Calculated properties

## HfTaW₂O₈ (space group P1̄)
LAK results
remark: doubtful: it includes the strain energy of another functional's geometry
mixing energy relative to HfW₃O₈ and HfTa₃O₈ in the C2/m structure: -5.034 meV/atom

## HfTa₂WO₈ (space group P1̄)
GGA-PBEsol results
remark: doubtful: the cell and its end members may not have kept one structure
mixing energy relative to HfW₃O₈ and HfTa₃O₈ in the C2/m structure: 16.77 meV/atom